Simulation summary

Calculations on Cd<sub>2</sub>ZnSeTe<sub>2</sub> (space group No. 44) with Stillinger-Weber (force field) yield a volume of 29.9 Å³/atom.